Relaxed structures from a DFT study of these cases:
- a 2-atom Fe cluster on monolayer WS2
- a single Fe adatom on monolayer WS2
- a 3-atom Fe cluster on monolayer WS2
- a 4-atom Fe cluster on monolayer WS2
- a 5-atom Fe cluster on monolayer WS2
- a 6-atom Fe cluster on monolayer WS2

They can include metastable forms and reference structures, such as a clean host or a free molecule. Learned potentials proposed many of the starting structures, and made any amorphous part.

A slab (Fe5S32W16, net moment 14 μB), relaxed in PBEsol:
53
Lattice="12.5852 0 0 6.2926 10.8991 0 0 0 21.4378" pbc="T T F"
S 7.834 0.919 1.95
S 11.042 0.912 1.948
S 9.452 3.637 1.949
S 14.162 6.312 1.932
S 11.008 6.351 1.948
S 12.557 9.106 1.936
S 15.748 9.059 1.93
S 1.597 0.905 1.979
S 4.735 0.909 2.009
S 3.162 3.621 1.991
S 12.589 3.615 1.968
S 6.267 3.658 1.978
S 4.719 6.367 1.988
S 7.856 6.359 1.967
S 6.291 9.078 1.969
S 9.422 9.094 1.962
W 9.436 -0.001 3.466
W 1.579 2.719 3.548
W 11.007 2.719 3.531
W 7.86 2.759 3.511
W 12.582 5.443 3.52
W 9.438 5.45 3.524
W 15.723 5.454 3.541
W 7.863 8.165 3.536
W 10.994 8.174 3.508
W 14.133 8.152 3.46
W 17.306 8.191 3.529
W 6.305 10.89 3.532
W 12.603 10.878 3.545
W 4.737 2.731 3.573
W 6.299 5.473 3.552
W 9.448 10.882 3.555
S 1.578 0.906 5.113
S 11.003 0.861 5.094
S 7.957 0.989 5.108
S 3.142 3.641 5.118
S 6.312 3.65 5.119
S 9.441 3.643 5.095
S 12.578 3.635 5.099
S 7.877 6.363 5.113
S 11.01 6.356 5.081
S 14.15 6.37 5.078
S 12.593 8.983 5.131
S 9.444 9.062 5.111
S 15.586 9.121 5.097
S 4.74 0.898 5.17
S 4.699 6.372 5.167
S 6.328 9.116 5.178
Fe 17.178 8.38 6.2
Fe 12.768 10.799 6.279
Fe 14.704 9.448 7.123
Fe 16.766 10.452 7.124
Fe 8.285 0.743 7.372

A slab (Fe5S32W16, net moment 14 μB), relaxed in rev-vdW-DF2:
53
Lattice="12.6932 0 0 6.3466 10.9926 0 0 0 21.6218" pbc="T T F"
S 1.61 0.913 2.002
S 4.776 0.917 2.034
S 7.904 0.927 1.974
S 11.136 0.918 1.967
S 12.699 3.646 1.988
S 3.191 3.654 2.015
S 6.322 3.689 2.001
S 9.53 3.666 1.97
S 4.76 6.423 2.014
S 7.922 6.412 1.988
S 11.102 6.404 1.967
S 14.284 6.368 1.955
S 15.88 9.139 1.957
S 6.344 9.156 1.993
S 9.502 9.172 1.981
S 12.666 9.182 1.958
W 9.52 0.003 3.499
W 7.928 2.783 3.544
W 12.69 5.488 3.549
W 11.086 8.243 3.535
W 14.25 8.221 3.493
W 1.593 2.743 3.578
W 11.103 2.742 3.557
W 4.778 2.755 3.605
W 6.353 5.519 3.584
W 9.52 5.496 3.552
W 15.858 5.501 3.574
W 7.931 8.234 3.564
W 17.455 8.262 3.564
W 6.359 10.985 3.563
W 9.529 10.975 3.586
W 12.711 10.97 3.578
S 11.098 0.874 5.13
S 8.024 0.995 5.148
S 9.525 3.675 5.132
S 12.685 3.664 5.137
S 11.104 6.409 5.118
S 14.268 6.42 5.119
S 9.524 9.14 5.148
S 15.719 9.2 5.132
S 1.593 0.914 5.153
S 4.782 0.905 5.21
S 3.17 3.671 5.159
S 6.365 3.683 5.16
S 4.74 6.428 5.208
S 7.947 6.417 5.151
S 12.694 9.063 5.162
S 6.386 9.194 5.213
Fe 17.321 8.472 6.286
Fe 12.894 10.874 6.369
Fe 14.86 9.521 7.203
Fe 16.941 10.524 7.304
Fe 8.361 0.742 7.466

A slab (Fe5S32W16, net moment 12 μB), relaxed in PBEsol:
53
Lattice="12.5852 0 0 6.2926 10.8991 0 0 0 21.4378" pbc="T T F"
S 14.15 6.362 1.947
S 15.724 9.088 1.947
S 1.579 0.905 1.972
S 4.725 0.906 1.982
S 7.85 0.918 1.961
S 11.018 0.911 1.954
S 3.149 3.617 1.954
S 6.291 3.639 1.982
S 9.432 3.637 1.973
S 12.585 3.626 1.954
S 4.732 6.35 1.965
S 7.859 6.356 1.982
S 10.995 6.366 1.961
S 6.308 9.088 1.954
S 9.444 9.079 1.982
S 12.578 9.087 1.966
W 6.308 -0.001 3.547
W 9.427 0.018 3.515
W 1.574 2.728 3.531
W 4.719 2.726 3.544
W 7.863 2.725 3.545
W 11.012 2.725 3.527
W 3.145 5.443 3.505
W 9.437 5.452 3.545
W 12.564 5.451 3.515
W 4.724 8.179 3.505
W 7.864 8.174 3.544
W 11.02 8.162 3.546
W 14.154 8.177 3.492
W 6.29 10.897 3.531
W 9.442 10.897 3.544
W 6.294 5.449 3.558
S 1.569 0.911 5.099
S 4.723 0.907 5.11
S 7.874 0.906 5.114
S 11.005 0.908 5.092
S 3.14 3.647 5.097
S 6.293 3.628 5.117
S 9.443 3.63 5.104
S 12.582 3.64 5.092
S 14.156 6.279 5.119
S 4.685 6.377 5.122
S 7.87 6.36 5.117
S 11.019 6.352 5.113
S 6.277 9.081 5.097
S 9.442 9.081 5.11
S 15.798 9.124 5.119
S 12.593 9.078 5.154
Fe 14.251 8.121 6.171
Fe 16.369 6.898 7.186
Fe 14.316 6.04 7.345
Fe 16.085 9.105 7.345
Fe 14.52 7.965 8.44

A slab (Fe5S32W16, net moment 12 μB), relaxed in rev-vdW-DF2:
53
Lattice="12.6932 0 0 6.3466 10.9926 0 0 0 21.6218" pbc="T T F"
S 1.594 0.913 1.995
S 4.764 0.912 2.002
S 7.918 0.928 1.982
S 11.112 0.919 1.974
S 3.175 3.651 1.977
S 6.347 3.67 2.003
S 9.511 3.668 1.993
S 12.694 3.658 1.974
S 4.771 6.406 1.989
S 7.927 6.409 2.002
S 11.09 6.422 1.982
S 14.273 6.415 1.97
S 6.359 9.165 1.977
S 9.527 9.159 2.003
S 12.684 9.164 1.985
S 15.861 9.164 1.97
W 9.508 0.019 3.545
W 3.172 5.49 3.54
W 12.671 5.497 3.545
W 4.765 8.249 3.54
W 14.274 8.248 3.521
W 6.362 0 3.575
W 4.76 2.749 3.571
W 7.931 2.749 3.577
W 11.106 2.748 3.556
W 1.588 2.752 3.562
W 6.349 5.495 3.587
W 9.518 5.498 3.574
W 7.933 8.244 3.572
W 11.114 8.231 3.578
W 6.344 10.99 3.561
W 9.524 10.99 3.577
S 1.581 0.919 5.139
S 4.765 0.916 5.149
S 11.1 0.918 5.13
S 3.17 3.674 5.137
S 9.525 3.663 5.143
S 12.688 3.67 5.131
S 6.337 9.16 5.136
S 9.522 9.157 5.149
S 7.941 0.913 5.152
S 6.345 3.66 5.156
S 14.274 6.333 5.16
S 4.729 6.43 5.164
S 7.937 6.415 5.155
S 11.111 6.404 5.152
S 12.7 9.158 5.195
S 15.932 9.206 5.161
Fe 14.369 8.193 6.231
Fe 16.487 6.969 7.281
Fe 14.409 6.106 7.431
Fe 16.196 9.2 7.432
Fe 14.599 8.058 8.525

A slab (Fe6S32W16, net moment 18 μB), relaxed in r2SCAN+rVV10:
54
Lattice="12.6804 0 0 6.3402 10.9816 0 0 0 21.6" pbc="T T F"
S 9.523 3.627 1.946
S 7.882 6.423 1.933
S 11.126 6.432 1.942
S 1.58 0.913 2.003
S 4.759 0.909 2.003
S 7.945 0.917 2.029
S 11.105 0.875 2.007
S 6.338 3.636 1.975
S 3.171 3.668 2.002
S 12.701 3.667 1.988
S 4.714 6.426 2.006
S 14.249 6.414 2.036
S 6.335 9.146 2.035
S 9.493 9.17 1.974
S 12.727 9.182 1.997
S 15.856 9.148 2.052
W 9.495 5.506 3.448
W 11.127 2.723 3.528
W 7.934 2.767 3.546
W 6.316 5.474 3.515
W 7.94 8.214 3.54
W 11.102 8.276 3.504
W 3.157 0.004 3.558
W 6.343 0.015 3.58
W 9.524 0.006 3.601
W 1.595 2.746 3.559
W 4.753 2.737 3.557
W 12.646 5.481 3.555
W 15.833 5.479 3.581
W 4.762 8.225 3.605
W 14.255 8.241 3.603
W 6.351 10.98 3.587
S 1.598 0.92 5.138
S 4.745 0.92 5.13
S 11.11 0.927 5.146
S 3.17 3.651 5.134
S 6.321 3.686 5.133
S 9.612 3.725 5.074
S 7.918 6.265 5.112
S 4.759 6.379 5.131
S 10.973 6.492 5.084
S 9.55 9.152 5.136
S 12.66 9.162 5.129
S 7.93 0.952 5.17
S 12.671 3.616 5.166
S 14.22 6.383 5.176
S 6.387 9.127 5.179
S 15.853 9.15 5.161
Fe 12.232 5.343 6.517
Fe 8.151 7.925 6.518
Fe 7.997 3.052 6.574
Fe 8.057 5.479 7.291
Fe 10.263 6.587 7.338
Fe 10.077 4.286 7.365

A slab (Fe6S32W16, net moment 18 μB), relaxed in r2SCAN+rVV10:
54
Lattice="12.6804 0 0 6.3402 10.9816 0 0 0 21.6" pbc="T T F"
S 1.583 0.916 2.005
S 4.749 0.903 1.952
S 7.943 0.92 1.989
S 11.098 0.915 2.01
S 3.163 3.667 1.996
S 6.344 3.667 1.984
S 9.521 3.666 2.002
S 12.676 3.667 2.01
S 4.754 6.415 1.999
S 7.925 6.408 2.004
S 11.097 6.402 2.01
S 14.266 6.408 2.007
S 9.507 9.148 1.991
S 12.687 9.136 1.996
S 15.851 9.149 2.005
S 6.336 9.153 2.007
W 6.329 0.01 3.525
W 4.755 2.713 3.523
W 7.929 2.751 3.547
W 11.095 2.745 3.574
W 14.261 2.75 3.562
W 6.328 5.499 3.556
W 9.507 5.491 3.57
W 12.683 5.494 3.577
W 15.856 5.503 3.562
W 7.922 8.24 3.563
W 11.084 8.238 3.558
W 14.276 8.231 3.569
W 17.433 8.237 3.571
W 6.336 10.976 3.569
W 9.53 10.98 3.551
W 15.854 10.971 3.566
S 1.6 0.923 5.133
S 4.773 0.905 5.133
S 7.909 0.917 5.119
S 11.094 0.91 5.135
S 3.187 3.641 5.132
S 6.323 3.645 5.109
S 9.503 3.658 5.129
S 12.683 3.661 5.135
S 4.754 6.406 5.135
S 7.916 6.407 5.125
S 11.091 6.415 5.131
S 14.273 6.405 5.141
S 6.34 9.149 5.134
S 9.509 9.159 5.131
S 12.67 9.175 5.123
S 15.851 9.152 5.14
Fe 2.584 0.767 7.31
Fe 3.503 2.88 7.338
Fe 12.491 9.968 7.349
Fe 4.912 0.944 7.385
Fe 7.283 0.979 7.405
Fe 5.91 2.985 7.38

A slab (Fe6S32W16, net moment 18 μB), relaxed in r2SCAN+rVV10:
54
Lattice="12.6804 0 0 6.3402 10.9816 0 0 0 21.6" pbc="T T F"
S 1.569 0.928 1.992
S 4.756 0.915 1.995
S 7.942 0.929 1.993
S 11.096 0.919 1.999
S 3.151 3.667 1.991
S 6.361 3.668 1.993
S 9.51 3.66 2.016
S 12.68 3.66 2.016
S 4.756 6.403 1.99
S 7.929 6.404 1.999
S 11.095 6.407 2.016
S 14.263 6.405 1.998
S 9.514 9.131 1.992
S 12.676 9.132 1.991
S 6.341 9.152 1.99
S 15.848 9.153 1.99
W 4.755 2.778 3.527
W 4.754 8.236 3.549
W 9.482 10.965 3.529
W 12.709 10.964 3.527
W 1.587 2.744 3.578
W 7.923 2.744 3.58
W 11.095 2.741 3.574
W 6.341 5.497 3.556
W 9.506 5.492 3.575
W 12.684 5.493 3.573
W 15.849 5.496 3.554
W 7.919 8.232 3.555
W 11.095 8.239 3.578
W 14.27 8.232 3.554
W 15.856 10.979 3.556
W 19.014 10.978 3.556
S 4.759 0.917 5.068
S 11.096 0.906 5.128
S 3.166 3.677 5.149
S 9.514 3.663 5.138
S 12.678 3.663 5.136
S 4.754 6.415 5.116
S 7.918 6.411 5.128
S 11.097 6.402 5.136
S 14.273 6.41 5.128
S 6.332 9.146 5.116
S 12.693 9.139 5.149
S 15.857 9.146 5.116
S 1.569 0.911 5.15
S 7.942 0.91 5.151
S 6.344 3.678 5.152
S 9.498 9.14 5.15
Fe 3.372 0.118 6.535
Fe 6.14 0.116 6.549
Fe 4.755 2.517 6.544
Fe 3.541 1.609 8.325
Fe 5.957 1.613 8.333
Fe 11.087 10.502 8.329

A slab (Fe6S32W16, net moment 18 μB), relaxed in r2SCAN+rVV10:
54
Lattice="12.6804 0 0 6.3402 10.9816 0 0 0 21.6" pbc="T T F"
S 1.591 0.915 1.97
S 4.76 0.917 1.986
S 7.917 0.915 1.997
S 11.079 0.934 1.994
S 3.177 3.665 1.977
S 6.351 3.658 1.999
S 9.529 3.652 2.04
S 12.65 3.663 2.014
S 4.758 6.403 1.991
S 7.936 6.391 1.994
S 11.093 6.41 2.006
S 14.263 6.405 1.99
S 6.332 9.149 1.982
S 9.519 9.147 1.994
S 12.676 9.15 1.997
S 15.847 9.15 1.989
W 3.174 0.007 3.546
W 12.681 0.021 3.523
W 1.586 2.742 3.525
W 7.925 8.229 3.537
W 9.495 0 3.554
W 4.755 2.745 3.551
W 7.921 2.723 3.568
W 11.105 2.721 3.589
W 3.169 5.491 3.551
W 6.343 5.49 3.56
W 9.527 5.506 3.577
W 12.678 5.511 3.566
W 11.105 8.236 3.57
W 14.264 8.234 3.554
W 17.425 8.233 3.551
W 12.674 10.978 3.563
S 1.585 0.934 5.116
S 4.747 0.916 5.123
S 7.919 0.905 5.135
S 3.166 3.654 5.107
S 6.332 3.657 5.121
S 4.753 6.403 5.117
S 7.92 6.418 5.123
S 11.103 6.412 5.145
S 14.276 6.414 5.123
S 15.844 9.145 5.117
S 6.348 9.164 5.092
S 9.496 9.162 5.114
S 12.687 9.153 5.129
S 11.089 0.808 5.207
S 9.461 3.687 5.204
S 12.764 3.713 5.214
Fe 11.149 2.691 6.208
Fe 9.025 9.871 7.341
Fe 1.531 0.947 7.43
Fe 6.739 9.853 7.402
Fe 12.983 3.033 7.55
Fe 11.871 0.964 7.762

A slab (Fe6S32W16, net moment 18 μB), relaxed in r2SCAN+rVV10:
54
Lattice="12.6804 0 0 6.3402 10.9816 0 0 0 21.6" pbc="T T F"
S 1.584 0.906 2.006
S 4.757 0.904 2.005
S 7.901 0.918 1.972
S 11.119 0.919 1.973
S 3.168 3.662 2
S 6.335 3.665 1.985
S 9.512 3.663 1.979
S 12.687 3.661 1.986
S 4.752 6.406 2.005
S 7.924 6.405 1.99
S 11.096 6.408 1.99
S 14.271 6.408 2.005
S 6.334 9.146 2.013
S 9.512 9.147 2.001
S 12.684 9.146 2.014
S 15.851 9.144 2.013
W 9.51 0.045 3.524
W 7.924 2.747 3.539
W 11.097 2.747 3.542
W 6.348 0 3.573
W 12.673 -0.001 3.572
W 4.758 2.744 3.556
W 14.263 2.744 3.56
W 3.171 5.493 3.569
W 6.352 5.488 3.554
W 9.51 5.488 3.551
W 12.67 5.488 3.551
W 4.761 8.228 3.566
W 7.93 8.226 3.56
W 11.091 8.227 3.564
W 14.259 8.229 3.566
W 9.51 10.974 3.568
S 1.585 0.917 5.128
S 4.754 0.92 5.127
S 7.936 0.932 5.117
S 11.084 0.93 5.118
S 3.172 3.647 5.126
S 6.349 3.653 5.114
S 9.509 3.657 5.106
S 12.671 3.657 5.115
S 7.932 6.398 5.123
S 11.09 6.396 5.123
S 9.508 9.143 5.132
S 15.85 9.274 5.15
S 4.759 6.365 5.163
S 14.261 6.364 5.159
S 6.363 9.152 5.171
S 12.657 9.154 5.171
Fe 17.308 8.275 6.437
Fe 14.396 8.275 6.455
Fe 15.856 9.837 7.503
Fe 15.862 6.871 7.669
Fe 14.633 8.457 8.88
Fe 17.119 8.469 8.854

A slab (Fe6S32W16, net moment 18 μB), relaxed in r2SCAN+rVV10:
54
Lattice="12.6804 0 0 6.3402 10.9816 0 0 0 21.6" pbc="T T F"
S 1.586 0.919 2
S 4.751 0.921 1.99
S 7.907 0.934 1.97
S 11.104 0.92 2.006
S 3.171 3.661 2.004
S 6.345 3.665 2.008
S 9.512 3.665 2.008
S 12.684 3.66 2
S 4.761 6.408 2.008
S 7.928 6.408 2.004
S 11.095 6.406 1.992
S 14.268 6.4 1.99
S 12.678 9.15 1.983
S 15.857 9.126 1.97
S 6.346 9.151 2.008
S 9.51 9.15 1.993
W 6.34 0.001 3.545
W 14.266 8.235 3.545
W 15.812 10.959 3.517
W 4.757 2.744 3.565
W 7.931 2.74 3.57
W 14.262 2.744 3.568
W 11.096 2.762 3.557
W 6.347 5.495 3.571
W 9.514 5.499 3.564
W 12.678 5.5 3.555
W 15.85 5.494 3.564
W 7.934 8.235 3.566
W 11.098 8.238 3.554
W 17.433 8.244 3.569
W 6.355 10.974 3.557
W 9.518 10.975 3.555
S 4.763 0.908 5.12
S 7.924 0.899 5.117
S 11.007 0.864 5.124
S 3.177 3.665 5.131
S 6.34 3.658 5.131
S 4.753 6.407 5.131
S 7.931 6.409 5.136
S 11.1 6.414 5.125
S 14.264 6.416 5.12
S 9.52 9.151 5.126
S 12.684 9.153 5.111
S 15.837 9.158 5.117
S 1.614 0.928 5.153
S 9.498 3.675 5.171
S 12.706 3.679 5.153
S 6.346 9.133 5.171
Fe 12.568 0.088 6.483
Fe 11.115 2.604 6.479
Fe 10.409 0.521 7.385
Fe 12.91 1.965 7.884
Fe 12.063 0.041 8.896
Fe 10.818 2.196 8.893

A slab (Fe6S32W16, net moment 16 μB), relaxed in PBEsol:
54
Lattice="12.5852 0 0 6.2926 10.8991 0 0 0 21.4378" pbc="T T F"
S 3.151 3.637 1.947
S 1.575 0.911 1.959
S 4.727 0.908 1.955
S 7.866 0.905 1.967
S 11.006 0.924 1.975
S 6.299 3.632 1.965
S 9.451 3.628 1.989
S 12.56 3.634 1.97
S 7.871 6.35 1.962
S 4.721 6.355 1.957
S 11.012 6.36 1.967
S 14.155 6.355 1.959
S 6.288 9.09 1.96
S 9.443 9.074 1.964
S 12.582 9.081 1.964
S 15.727 9.086 1.957
W 3.157 -0.001 3.517
W 12.587 0.017 3.524
W 4.717 2.723 3.523
W 7.862 2.708 3.536
W 11.018 2.719 3.543
W 14.153 2.735 3.507
W 3.145 5.448 3.523
W 6.295 5.45 3.531
W 9.453 5.462 3.539
W 12.581 5.457 3.536
W 7.865 8.168 3.521
W 11.021 8.171 3.537
W 14.157 8.172 3.527
W 17.291 8.174 3.518
W 12.584 10.897 3.536
W 15.723 10.897 3.537
S 1.594 0.93 5.106
S 4.714 0.908 5.096
S 7.864 0.905 5.111
S 3.141 3.63 5.086
S 6.284 3.63 5.094
S 4.715 6.358 5.091
S 7.863 6.364 5.101
S 11.02 6.358 5.115
S 14.164 6.36 5.096
S 6.289 9.086 5.084
S 9.432 9.089 5.104
S 12.592 9.081 5.101
S 15.725 9.073 5.098
S 11.004 0.811 5.211
S 9.388 3.662 5.158
S 12.648 3.669 5.184
Fe 11.028 2.687 6.145
Fe 8.597 9.752 7.132
Fe 1.298 0.837 7.262
Fe 6.444 9.608 7.306
Fe 11.667 0.791 7.503
Fe 12.708 2.898 7.545

A slab (Fe6S32W16, net moment 16 μB), relaxed in rev-vdW-DF2:
54
Lattice="12.6932 0 0 6.3466 10.9926 0 0 0 21.6218" pbc="T T F"
S 1.6 0.917 1.966
S 4.753 0.913 2.002
S 7.905 0.93 1.988
S 11.093 0.934 1.97
S 3.203 3.679 1.959
S 6.368 3.662 2.011
S 9.528 3.667 2.017
S 12.681 3.683 1.96
S 4.774 6.4 1.983
S 7.951 6.4 2.015
S 11.091 6.43 2.002
S 14.277 6.416 1.976
S 6.354 9.126 1.958
S 15.857 9.145 1.958
S 9.519 9.166 2.013
S 12.676 9.165 2
W 11.132 2.756 3.55
W 14.285 2.773 3.504
W 17.443 8.241 3.54
W 6.341 10.972 3.508
W 15.837 10.979 3.529
W 3.167 0.01 3.579
W 6.339 0 3.581
W 7.951 2.732 3.591
W 4.762 2.751 3.568
W 3.175 5.497 3.551
W 6.354 5.495 3.581
W 9.545 5.494 3.597
W 12.681 5.511 3.552
W 7.932 8.243 3.577
W 14.277 8.244 3.555
W 11.106 8.252 3.59
S 1.511 0.969 5.117
S 3.166 3.669 5.12
S 4.751 6.418 5.134
S 14.281 6.414 5.127
S 6.331 9.17 5.12
S 15.863 9.162 5.124
S 11.089 0.809 5.159
S 4.753 0.927 5.161
S 7.945 0.898 5.152
S 9.552 3.643 5.232
S 6.35 3.66 5.153
S 12.763 3.685 5.174
S 7.938 6.408 5.162
S 11.126 6.412 5.168
S 9.493 9.178 5.182
S 12.703 9.159 5.153
Fe 11.255 2.624 6.237
Fe 8.589 10.645 7.031
Fe 13.256 1.262 7.215
Fe 11.191 0.357 7.377
Fe 6.625 9.78 7.429
Fe 11.544 2.418 8.441

A slab (Fe6S32W16, net moment 16 μB), relaxed in PBEsol:
54
Lattice="12.5852 0 0 6.2926 10.8991 0 0 0 21.4378" pbc="T T F"
S 7.843 0.915 1.944
S 11.035 0.914 1.944
S 1.577 0.898 1.971
S 4.716 0.898 1.971
S 3.146 3.624 1.956
S 6.287 3.637 1.955
S 9.438 3.639 1.951
S 12.592 3.637 1.955
S 4.726 6.362 1.967
S 7.866 6.36 1.965
S 11.011 6.361 1.965
S 14.151 6.363 1.968
S 6.292 9.077 1.978
S 9.439 9.076 1.979
S 12.585 9.077 1.979
S 15.731 9.078 1.975
W 6.296 0.001 3.539
W 9.439 0.044 3.503
W 12.581 0.001 3.539
W 1.571 2.722 3.529
W 4.721 2.722 3.528
W 7.864 2.728 3.518
W 11.014 2.728 3.517
W 6.305 5.448 3.532
W 9.439 5.447 3.532
W 12.572 5.447 3.533
W 3.146 5.451 3.513
W 4.721 8.168 3.526
W 7.862 8.16 3.541
W 11.015 8.16 3.542
W 14.157 8.169 3.526
W 9.439 10.894 3.544
S 1.571 0.911 5.104
S 4.721 0.912 5.104
S 7.869 0.923 5.091
S 11.009 0.924 5.091
S 3.147 3.63 5.087
S 6.298 3.627 5.093
S 9.44 3.629 5.088
S 12.579 3.626 5.093
S 7.87 6.348 5.11
S 11.008 6.348 5.11
S 9.438 9.074 5.109
S 15.732 9.222 5.129
S 4.714 6.297 5.151
S 14.164 6.297 5.152
S 6.304 9.086 5.158
S 12.574 9.087 5.158
Fe 14.274 8.153 6.248
Fe 17.191 8.153 6.244
Fe 15.731 6.529 7.173
Fe 15.732 9.397 7.604
Fe 14.481 7.827 8.609
Fe 17 7.83 8.598

A slab (Fe6S32W16, net moment 16 μB), relaxed in rev-vdW-DF2:
54
Lattice="12.6932 0 0 6.3466 10.9926 0 0 0 21.6218" pbc="T T F"
S 1.589 0.906 1.994
S 4.758 0.906 1.994
S 7.911 0.924 1.967
S 11.129 0.924 1.966
S 3.173 3.656 1.98
S 6.341 3.667 1.978
S 9.52 3.67 1.975
S 12.699 3.667 1.977
S 4.766 6.416 1.988
S 7.936 6.414 1.985
S 11.104 6.414 1.985
S 14.274 6.416 1.988
S 6.343 9.155 2.001
S 9.52 9.154 1.999
S 12.696 9.155 2.002
S 15.867 9.157 1.997
W 9.52 0.045 3.532
W 7.931 2.752 3.549
W 11.109 2.753 3.549
W 15.867 5.499 3.545
W 6.353 0.001 3.57
W 12.687 0.001 3.57
W 1.584 2.746 3.56
W 4.763 2.745 3.56
W 6.36 5.495 3.56
W 9.52 5.493 3.563
W 12.68 5.495 3.56
W 4.76 8.236 3.559
W 7.931 8.23 3.57
W 11.109 8.23 3.57
W 14.28 8.236 3.557
W 9.52 10.986 3.574
S 1.585 0.919 5.142
S 4.762 0.919 5.143
S 7.938 0.933 5.131
S 11.102 0.933 5.131
S 3.173 3.66 5.126
S 6.351 3.66 5.132
S 9.52 3.66 5.129
S 12.688 3.66 5.132
S 7.936 6.403 5.147
S 11.104 6.403 5.148
S 9.52 9.151 5.147
S 4.753 6.355 5.186
S 14.286 6.352 5.188
S 6.356 9.162 5.193
S 12.682 9.163 5.196
S 15.868 9.299 5.171
Fe 14.41 8.22 6.32
Fe 17.321 8.218 6.334
Fe 15.862 6.639 7.368
Fe 15.862 9.539 7.677
Fe 14.536 8.005 8.692
Fe 17.158 8.003 8.714
